DFT results

RuCpEt(CO)2 adsorbed on TiN(111), with a full layer of NH in the places of the next N (molecular adsorption, coverage 1.08 nm⁻²) was studied in r2SCAN+rVV10 (remark: an idealized termination), where its deformation energy of the surface equals 0.04 eV, its deformation energy of the adsorbate equals 0.01 eV, its interaction energy of the deformed adsorbate and surface equals -0.75 eV and its nonlocal dispersion term of the adsorption energy equals -0.55 eV.